First-principles data

r2SCAN predicts that Mg2Cr8Pd9Pt4Ag (space group P4/mmm) has a bulk modulus K of 153 GPa.

r2SCAN+DMFT at 600 K gives V2SiS4 (space group Pnma) (double counting: following, kelvin: 600) a magnetic-ion PDOS normalized to the total DOS at the poorer DMFT gap edge (0 when the gap is absent or determined by a wide band) of 71 %.

r2SCAN+rVV10 predicts that InGeI3 (space group R-3) has a G-modulus of 4 GPa and a tensile modulus of 12 GPa.

LDA gives Ba3Cu4Si2 (space group Cmmm) (compare: mixture) a theoretical Kohn–Sham gap in the local-density approximation (LDA) of 0.00 eV.

r2SCAN predicts that CaCd2ZnO4 (space group R-3m) has a mass density of 6.65 g/cm^3, a ΔE vs. competing phases of 71 meV atom⁻¹ and a cohesive energy E_c of 3.90 eV per atom.

r2SCAN predicts that ScHf (space group P-6m2) has a mean atomic volume of 23.1 A^3/atom.

r2SCAN gives the TaWCN (103) surface (space group Pmm2) a surface energy σ of 3.51 J/m².

PBEsol predicts that Na5Ca7Co4N12 (space group Pm) has a bulk modulus K of 73 GPa.

r2SCAN gives Ta35WN18 (space group P1) a heat of formation of -0.99 eV per atom.

r2SCAN predicts that the (10-10) surface of HfTi3N4 (space group P63/mmc) has an E_ad of H using r²SCAN of -1.02 eV, an E_ad of S using r²SCAN of -3.06 eV and a difference in adsorption energies (H minus S) at the r²SCAN level of 2.04 eV.

r2SCAN predicts that the Zr2Al5Ge (101) surface (space group Cmmm) has a surface energy σ of 1.48 J/m².

r2SCAN+rVV10 gives Cu2Hg3BeAl2Te8 (space group P-4) a magnetic moment of 0.00 Bohr magnetons per atom.